Calculated properties

compound, case, functional, remark, result
an O vacancy with added H near the interface of amorphous ZrO2 on amorphous Al2O3, 5.2 Å into the amorphous Al2O3 from interface 1, TASK, one site in one model; a metastable level in HSE06; includes a wider rearrangement of the stack; its depth differs with its charge; the same calculation in HSE06 missed its lab check, "ε(0/-1) − E_VBM, a-ZrO2 3.92 eV"
second transition state in the aqueous cleavage of the Ge-Ge bond of Ge(GeH3)2(OH)-GeH3 (a cluster model of germanium) by F⁻ with NH4⁺, "3 further explicit waters, etchant at 1 mol/L, its parts already together, direct path with no adduct; at this point: H transfer", B3LYP-D4/C-PCM, -, d(Ge–Ge) for the bond to the leaving group 4.178 angstrom; abs(ν_imag) 1401 1/cm